DFT results

DFT (LDA) run on SrZn2AlSi (strontium zinc aluminum silicide) in I4mm, #107, (100)-oriented surface, 8.5-Å-thick slab finished: D(E) averaged from about 0.2 eV below to about 0.2 eV above EF = 0.430 states/eV per atom
OFR2 run on Ni3P in Cmcm, (001) surface, 6.6 Å film finished: work function φ = 3.93 eV
DFT-PBEsol run on anatase-type ZrO2 in I41/amd, (110) surface, 7.1 Å film finished: electron affinity = 2.66 eV; vs measured: ZrO2 (phase not stated): electron affinity = 2.5 eV
DFT-HSE06 run on Cd3ZnSe3Te in Pm, #6, In atom occupying a Zn lattice site (In_Zn), 1/4 substitution finished: calculated largest Eg near the Fermi energy = 1.351 eV, calculated energy of the lowest unoccupied state relative to the highest occupied state = 0.000 eV
DFT-HSE06 run on Nb-Co-Al compound NbCoAl in Pnma, #62, (001)-oriented surface, 10.9-Å-thick slab (remark: doubtful: it includes the strain energy of another functional's geometry) finished: surface energy = 2.26 J/m^2
DFT-PBEsol run on Al2TeSe4 in I4/m finished: calculated largest Eg near the Fermi energy = 1.395 eV, calculated energy of the lowest unoccupied state relative to the highest occupied state = 1.395 eV
PET-OMat-S+D3(BJ) (machine-learned potential) run on Cd2SnBr6 (cadmium tin bromide) in C2/m, #12, neutral missing Br atom (v_Br) (next to 1 Cd and 2 Sn), pure-element reservoirs, 36-atom supercell finished: ΔEf = 2.41 eV
r²SCAN+SOC run on Zr3IrCoNiAl3 in P3, #143 finished: D(E) averaged from about 0.4 eV below to about 0.4 eV above EF = 0.510 states/eV per atom
DFT-PBEsol run on Ba5Hf4S13 in I4/mmm, Rb substituting for Ba (site 2 of 3), 1 in 10 (remark: doubtful) finished: cell spin magnetic moment = 0.459 μB, maximum local spin moment = 0.045 μB
DFT-r2SCAN run on Co-Pd compound CoPd in P-6m2, #187, (11-20)-oriented surface, 4.0-Å-thick slab finished: calculated VBM–CBM gap = 0.00 eV; vs measured: bulk Pd0.5Co0.5 (alloy): band gap = 0 eV (metallic, no gap)
MS-PBEl run on BeHgS2 (beryllium mercury sulfide) in R3m, #160, (11-20)-oriented surface, 7.5-Å-thick slab (remark: doubtful: it includes the strain energy of another functional's geometry) finished: surface energy = -0.02 J/m^2
r²SCAN+SOC run on Ba2As (barium arsenide) in Fm-3m, #225 (remark: doubtful: it includes the strain energy of another functional's geometry) finished: formation energy = -1.11 eV per atom
DFT-HSE06 run on monoclinic V6C5 in C2/m, #12 (remark: doubtful: it includes the strain energy of another functional's geometry) finished: formation energy = -0.72 eV per atom
DFT-r2SCAN run on Y-Ag-Zn-Al compound Y4Ag2ZnAl in R-3m, #166, (10-10)-oriented surface, 5.8-Å-thick slab finished: calculated VBM–CBM gap = 0.00 eV
PET-OMAD-S (machine-learned potential) run on Cd2Hg2MgZn5Se10 in Pm, #6 finished: average volume per atom = 25.1 Å3/atom
DFT-r2SCAN run on HgZnS2 (mercury zinc sulfide) in Pm, #6 finished: cell length a = 6.915 Å, lattice constant b = 3.977 Å, cell parameter along the c axis = 9.879 Å